Formula & Symmetry & Case & Theory & Remark & Result \\
\hline
ScTiN2 & Pmmn, orthorhombic & (010) surface plane, 8.8 Å thick & AM05 & - & work function 2.68 eV \\
Ru2B3 & P63/mmc & (10-10) surface, 5.0 Å film & DFT (PBEsol) & doubtful & DOS within ~0.2 eV of EF 0.436 states/eV per atom \\